First-principles data

[GGA-PBEsol] Y₅Se₄ (#87), wavelength: 633, thickness: 10: mean absorption cross section per unit volume of a small sphere in water at wavelengths from 700 to 1350 nm = 6.4 μm² per μm³, average interband ε_2 from 800 to 2500 nm = 31.2
[r²SCAN] Pd2GaSb (Pmn21), wavelength: 633, thickness: 10: mean absorption cross section per unit volume of a small sphere in water at wavelengths from 700 to 1350 nm = 5.0 μm² per μm³, average interband ε_2 from 800 to 2500 nm = 31.2
[r²SCAN] Ba₂Rh₃Ir (#166): mean absorption cross section per unit volume of a small sphere in water at wavelengths from 700 to 1350 nm = 5.2 μm² per μm³, mean absorption cross section per unit volume of a small sphere in water at wavelengths from 400 to 700 nm = 19.1 μm² per μm³
[r²SCAN+rVV10] PdTa2Se6 (C2/m): mean absorption cross section per unit volume of a small sphere in water at wavelengths from 700 to 1350 nm = 4.4 μm² per μm³, mean absorption cross section per unit volume of a small sphere in water at wavelengths from 400 to 700 nm = 9.7 μm² per μm³
[GGA-PBE] Zr3Ru2Pd (Cmmm), wavelength: 633, thickness: 10: mean absorption cross section per unit volume of a small sphere in water at wavelengths from 700 to 1350 nm = 5.3 μm² per μm³, average interband ε_2 from 800 to 2500 nm = 42.0
[r²SCAN] Zr₂Au (#139): mean absorption cross section per unit volume of a small sphere in water at wavelengths from 700 to 1350 nm = 4.4 μm² per μm³, mean absorption cross section per unit volume of a small sphere in water at wavelengths from 400 to 700 nm = 13.5 μm² per μm³
[r²SCAN+rVV10] ZrTe (#194): mean absorption cross section per unit volume of a small sphere in water at wavelengths from 700 to 1350 nm = 7.7 μm² per μm³, mean absorption cross section per unit volume of a small sphere in water at wavelengths from 400 to 700 nm = 15.8 μm² per μm³
[r²SCAN] YAl (#221): mean absorption cross section per unit volume of a small sphere in water at wavelengths from 700 to 1350 nm = 2.5 μm² per μm³, mean absorption cross section per unit volume of a small sphere in water at wavelengths from 400 to 700 nm = 11.9 μm² per μm³